Computed values

A 2D slab of SnSTe [P3m1, no. 156] (2-layer) was studied in r2SCAN+D3(BJ), where its DOS near EF (about ±0.2 eV) equals 0.273 states/eV per atom.
The (100) surface of D022 TiAl3 [I4/mmm] (7.7 Å film) was studied in PBE, where its DOS near EF (about ±0.2 eV) equals 0.757 states/eV per atom.
Y2AlSi2 [Immm] was studied in PBEsol, where its DOS near EF (about ±0.2 eV) equals 0.475 states/eV per atom.
Within PBEsol, a film, in (001) orientation, of PtZn (roughly 7 Å in thickness, outermost Pt sites occupied by Hg) (remark: doubtful) is found to have a DOS near EF (about ±0.2 eV) of 0.458 states/eV per atom.
Within PBEsol, the (100) surface of AlMgB4 [Immm, no. 71] (7.6 Å thick film) is found to have a DOS near EF (about ±0.2 eV) of 0.285 states/eV per atom.
A film, in (100) orientation, of IrTiO4 (approximately 10 Å in thickness, {110}-oriented in the parent tetragonal frame, sulfur in place of the outermost oxygen) was studied in r²SCAN, where its DOS near EF (about ±0.2 eV) equals 0.548 states/eV per atom.
Within LDA, the (100) surface of Al4Eu [I4/mmm, no. 139] (4.3 Å thick film) (remark: doubtful) is found to have a DOS near EF (about ±0.2 eV) of 1.146 states/eV per atom and a DOS spin polarization near EF of 44.21 %.
Within RPBE, the (111) surface of L12 Rh3Hf (6.8 Å thick film) is found to have a DOS near EF (about ±0.2 eV) of 1.154 states/eV per atom.
The (010) surface of ordered W0.5Mo0.5Si2 [P2_1/m, no. 11] (4.5 Å thick film) was studied in PBE, where its DOS near EF (about ±0.2 eV) equals 0.630 states/eV per atom.
PdNiLi4As4 [C2/m, no. 12] was studied in r²SCAN, where its DOS near EF (about ±0.2 eV) equals 0.172 states/eV per atom.
ScLaGe [I4/mmm, no. 139] was studied in PBEsol, where its DOS near EF (about ±0.2 eV) equals 1.280 states/eV per atom.
TiCrN2 [P4/mmm] was studied in PBE, where its DOS near EF (about ±0.2 eV) equals 0.352 states/eV per atom, its average electron speed at the Fermi level equals 5.369 10⁵ m/s, its DOS spin polarization near EF equals -10.56 % and its maximum local spin moment equals 2.152 μB.